DFT results

According to r2SCAN on r2SCAN+rVV10 geometries, a surface As atom (bonded to H and 3 Ga; 0.4 Å below the adsorbate-free surface's top heavy atom) beside the adsorbed product of the step H2S → SH* + H* (H2S dissociates at a bond to H) on clean GaAs(110) surface (surface concentration Γ = 0.74 nm⁻²) (remark: the product may have lower forms) has an atoms-in-molecules (AIM) charge on As in the ground state of -0.28 e and a Bader charge of As with the core hole (hole charge included) of -0.37 e.
According to r2SCAN meta-GGA, scandium replacing gallium (ScGa) in CuAu-type In0.5Ga0.5As (net charge 0 e, In/Ga ordering on alternate (001) planes, unlike the near-random real alloy) has a mean Bader charge on 4 As atoms at 2.6 Å from the defect centre of -0.95 e, a mean Bader charge on 8 In atoms at 4.2 Å from the defect centre of 0.70 e and a mean Bader charge on 4 Ga atoms at 4.2 Å from the defect centre of 0.69 e.